First-principles data

Calculations on EuAg5 in P6/mmm (+1% biaxial strain in the (0001) plane) with DFT-PBE (remark: doubtful) yield an electronic density of states near the Fermi level (within about 0.2 eV) of 0.878 states/eV per atom and a spin polarisation near the Fermi level of 53.24 %.
With DFT-PBEsol, we obtain for Ba2CeMoS6 in P4/mmm (remark: doubtful) a spin polarisation near the Fermi level of 32.05 % and a maximum local spin moment of 0.941 μB.